Task: estimate the r²SCAN with HSE06 band edges result for Lu-site Zr (ZrLu) in Lu$_{5}$GaS$_{9}$ (space group P$\bar{1}$, No. 2) (2i site at (0.36, 0.16, 0.77), under the growth conditions most favorable for the defect) (remark: further charges may be stable).
Answer: formation energy with Fermi level at valence band top (charge +1) -1.50 eV, formation energy with Fermi level at valence band top (charge 0) 0.60 eV, formation energy with Fermi level at valence band top (charge -1) 3.46 eV and formation energy with Fermi level at valence band top (charge -2) 6.60 eV

Task: estimate the DFT-r2SCAN result for the (112) surface of La3MoN5 (space group I4/mcm) (ending in half a plane of La4N2 over 2 N).
Answer: surface energy 1.01 J/m²

Q: What does r²SCAN+rVV10 give for a (010)-oriented surface of VOF$_{3}$ (space group P2$_{1}$/c, No. 14) (outermost layer O, subsurface F and F)?
A: The outer atoms move out from slab middle (O) is 0.07 Å.

Q: What does DFT-r2SCAN give for a (010)-oriented surface of Ca$_{2}$Ga$_{2}$O$_{5}$ (space group Ima2, No. 46) (outermost layer a half-occupied layer of O, subsurface O)?
A: The outer atoms move out from slab middle (O) is -0.30 Å.

Q: What does DFT-r2SCAN give for the (010) surface of V12PtAl3 (space group Pmmm) (ending in V4Al2 over 2 V)?
A: The work function is 4.46 eV.

Q: What does DFT-HSE06 give for a (103)-oriented surface of CdSnP$_{2}$ chalcopyrite (outermost layer a half-occupied layer of P, subsurface Sn, P and Cd, from the bulk band edges)?
A: The electron affinity is 4.05 eV.
In the lab, CdSnP2 (chalcopyrite, I-42d) shows an electron affinity of 4.41 eV.

Task: estimate the r²SCAN with HSE06 band edges result for O-site N (NO) in Pr$_{5}$Si$_{2}$O$_{8}$(SeO$_{3}$)$_{3}$F (space group P$\bar{1}$, No. 2) (2i site at (0.36, 0.67, 0.09), under the growth conditions most favorable for the defect).
Answer: formation energy with Fermi level at valence band top (charge +1) 2.24 eV, formation energy with Fermi level at valence band top (charge 0) 3.93 eV and formation energy with Fermi level at valence band top (charge -1) 5.92 eV

Task: estimate the r²SCAN with HSE06 band edges result for a Ge-on-Be antisite defect (GeBe) in chalcopyrite BeGeN$_{2}$ (in equilibrium with the host's decomposition products) (remark: further charges may be stable).
Answer: formation energy with Fermi level in mid gap 2.29 eV

Q: What does r²SCAN with HSE06 band edges give for a Sb-on-Cd antisite defect (SbCd) in K$_{3}$Cd$_{2}$SbO$_{6}$ (space group C2/m, No. 12) (remark: further charges may be stable)?
A: The zero phonon line (hole capture at charge +1) is 1.88 eV, the relaxation energy (hole capture at charge +1) is 1.02 eV, the mean phonon energy (hole capture at charge +1) is 50 meV, the lower bound on the Huang Rhys factor (hole capture at charge +1) is 20.3, the classical barrier to nonradiative capture (hole capture at charge +1) is 0.18 eV and the emission peak if radiative (hole capture at charge +1) is 0.86 eV.

Task: estimate the DFT-r2SCAN result for the (110) surface of Nd2NCl3 (space group Pbcn) (ending in half a plane of Cl over Cl).
Answer: outer atoms move out from slab middle (Cl) -0.20 Å

Q: What does DFT-r2SCAN give for a (311)-oriented surface of rock salt VN (outermost layer a half-occupied layer of N, subsurface V)?
A: The moment within spheres of topmost atoms (V) is 0.34 μB.

Q: What does DFT-r2SCAN give for kilchoanite (Ca$_{3}$Si$_{2}$O$_{7}$)?
A: The calculated band gap is 5.36 eV.